Computed values

Calculations on monoclinic CrVGe2 (P2_1) with DFT (r2SCAN) yield an enthalpy of formation of -0.11 eV per atom.
With r²SCAN+rVV10, we obtain for rhombohedral InSbO3 (R-3) an enthalpy of formation of -1.63 eV per atom.
With r²SCAN+rVV10, we obtain for trigonal Bi4GaZn3Y (P-3) an enthalpy of formation of -0.23 eV per atom.
Calculations on monoclinic InAuBaO4 (C2/c) with DFT (r2SCAN) yield an enthalpy of formation of -1.62 eV per atom.
Calculations on Ba2CuTe3 (P-1) with DFT (r2SCAN) yield an enthalpy of formation of -1.41 eV per atom.
Calculations on tetragonal magnesium telluride (P4_2/mmc) with r²SCAN+rVV10 yield an enthalpy of formation of -0.63 eV per atom. In experiments on MgTe (wurtzite, P63mc), the formation enthalpy is -209.3 kJ/mol (298 K).
With r²SCAN+rVV10, we obtain for monoclinic V2ZrS5 (C2) an enthalpy of formation of -1.41 eV per atom.
Calculations on monoclinic Rh2BaGe2As4 (Pc) with DFT (r2SCAN) yield an enthalpy of formation of -0.53 eV per atom.
Calculations on Zr5C3 (P21/m) with DFT (r2SCAN) yield an enthalpy of formation of -0.81 eV per atom.
With r²SCAN+rVV10, we obtain for orthorhombic Au2CmBr5 (Fddd) an enthalpy of formation of -1.05 eV per atom.
Calculations on rhombohedral CuY3As2O2 (R3m) with r²SCAN+rVV10 yield an enthalpy of formation of -2.30 eV per atom.
With r²SCAN+rVV10, we obtain for orthorhombic Cs2SbH (Cmcm) an enthalpy of formation of -0.49 eV per atom.
With DFT (r2SCAN), we obtain for orthorhombic Y2BC2H (Pnma) an enthalpy of formation of -0.56 eV per atom.
Calculations on rhombohedral Li4OF2 (R-3m) with DFT (r2SCAN) yield an enthalpy of formation of -2.61 eV per atom.
Calculations on triclinic RuCrF8 (P-1) with r²SCAN+U+rVV10 yield an enthalpy of formation of -2.26 eV per atom.
With r²SCAN+rVV10, we obtain for orthorhombic Ga2LaP3 (Amm2) an enthalpy of formation of -0.89 eV per atom.
Calculations on rhombohedral GeIrO3 (R-3) with DFT (r2SCAN) yield an enthalpy of formation of -0.88 eV per atom.
With DFT (r2SCAN), we obtain for triclinic copper zirconate (P-1) an enthalpy of formation of -2.52 eV per atom.
With DFT (r2SCAN), we obtain for tetragonal Fe2BaP4 (I4/mmm) an enthalpy of formation of -0.57 eV per atom.
With DFT (r2SCAN), we obtain for orthorhombic Mn2SrAs2 (Pnma) an enthalpy of formation of -0.89 eV per atom.
Calculations on rhombohedral antimony arsenide (R-3m) with DFT (r2SCAN) yield an enthalpy of formation of 0.01 eV per atom.
With r²SCANh, we obtain for rhombohedral Fe2Zn7O10 (R3m) an enthalpy of formation of -1.68 eV per atom.
With r²SCAN+rVV10, we obtain for monoclinic Sb3Te7 (C2) an enthalpy of formation of -0.08 eV per atom.
Calculations on orthorhombic GaIrAg2 (Amm2) with DFT (r2SCAN) yield an enthalpy of formation of -0.20 eV per atom.